Calculated properties

1. VPd₂NiGe₂ [P4̄m2]: DFT (r2SCAN) density of states within about 0.2 eV of the Fermi level 0.537 states/eV per atom, spin polarisation near the Fermi level -58.43 %, largest spin moment on one atom 1.843 μB
2. Rb₄AuICl₂ [P2/m], Br(Cl) center (site 2 of 2), substitution level 1/8: DFT (r2SCAN) substitution energy 0.25 eV